Calculated properties

DFT-r2SCAN gives Cd2O6TeZn (space group P2_1/c) a largest principal effective mass of holes of 11.89 m_e, a splitting between the top two valence bands at the VBM of 0.01 eV, a minimum energy separation to the next conduction band for states near the CBM of 2.88 eV, a closest approach in energy of the top valence band to the next lower band around the VBM of 0.00 eV, an absolute CBM offset between spin channels of 0.00 eV and a magnitude of the exchange splitting of the valence band edge of 0.00 eV. DFT-r2SCAN gives BrF4FeTl2 (space group P4/mmm) a volume per atom of 19.5 A^3/atom. DFT-r2SCAN predicts that lanthanum fluoride selenide (space group P6_3/mmc) has a net magnetic moment μ of 0.00 μB per atom. DFT-r2SCAN predicts that C6CaLa3 (space group R3c) has a volume per atom of 17.2 A^3/atom. DFT-PBEsol predicts that rock-salt LaO (space group Fm-3m) has an Allen–Dynes logarithmic average frequency of 20.6 meV, a London magnetic penetration depth of the defect-free crystal of 37 nm, a clean-limit coherence length of 234 nm, a superconducting gap variation over the Fermi surface of 21 % and a twice the first moment of the Eliashberg function α²F(ω) of 363 meV². HSE06+D3 predicts that H4K5NO6 (space group P1) has a volume per atom of 14.5 A^3/atom. DFT-r2SCAN gives AsCaH2Ni (space group P6_3/mmc) a r2SCAN plasma frequency of 4.76 eV, a line resistivity at 8 nm linewidth and 300 K (square cross-section, r2SCAN) of 24.7 μΩ·cm, an electrical resistivity due to phonon scattering at 77 K, calculated with Ziman's formula and the r2SCAN functional of 2.10 μΩ·cm, a phonon-limited (1/ρ)(dρ/dT) at T = 300 K of 0.40 % per K, a Drude relaxation time at 300 K (r2SCAN) of 15.3 fs and a ρ_max/ρ_min over crystal directions in r2SCAN of 1.12. DFT-r2SCAN predicts that Ba5Mg44P10 (space group Cmmm) (wavelength: 800, thickness: 10) has a b* value of 18, a C* value in CIELAB colour space of 18, a solar absorptivity of a planar surface of 24 %, a visible light transmission (VLT) at 10 nm film thickness of 52 %, a width of the photon-energy interval showing hyperbolic behaviour of 0.00 eV and a reflectance difference between polarizations at 800 nm of 8 points. PET-OMAD, anharmonic (SCPH), static frequency at 300 K, on a structure that the potential relaxed and DFT didn't gives Al2KNaTe4 (space group I422) (temperature: 300) a static ω(Γ) of the lowest optical branch at T = 300 K (SCPH, MLIP) of 50 cm^-1. DFT-HSE06 gives KAuO2 (space group Cmcm) an ion-clamped dielectric constant of 3.21, a lowest optical phonon frequency ω_opt(Γ) of 84 cm^-1 and a highest Γ-point phonon frequency including LO–TO splitting of 701 cm^-1. a calculation of effective masses (r2SCAN on HSE06+D3's structure, without spin-orbit coupling) predicts that lutetium bromide (space group R-3) has a smallest principal effective mass of holes of 0.56 m_e, a largest principal effective mass of holes of 3.04 m_e, a splitting between the top two valence bands at the VBM of 0.18 eV, a minimum energy separation to the next conduction band for states near the CBM of 0.06 eV, a closest approach in energy of the top valence band to the next lower band around the VBM of 0.10 eV and a larger of mean m_e* and mean m_h* at the r²SCAN level of 1.42 m_e. r2SCAN+rVV10 predicts that F6HN (space group I-4m2) has a theoretical density of 1.81 g cm⁻³ and a cohesion energy of 2.28 eV atom⁻¹.